Calculated properties

bare Ru(0001) versus amorphous SiO2 with 4.1 OH per nm², initial uptake of bis(2,4-dimethylpentadienyl)ruthenium after the inhibitor aniline (100 Pa; a layer with a one-molecule gap in each cell wherever it stays), precursor at 10 Pa
functional: transition-state theory on rev-vdW-DF2//r2SCAN+rVV10 (no better than guessing on published processes)
remark: this method missed its lab check on sticking probabilities; first steps on ideal surfaces, not a film's selectivity; one patch of a glass that a learned potential made; the slab has a lower form; this approach missed its lab check on selectivity; uptake on Ru(0001) may be too high; uptake on SiO2 is rough
log10 of the relative uptake rate on Ru(0001) versus SiO₂ at 150 °C: 9.5
log10 of the relative uptake rate on Ru(0001) versus SiO₂ at 250 °C: 8.4
log10 of the relative uptake rate on Ru(0001) versus SiO₂ at 350 °C: 7.9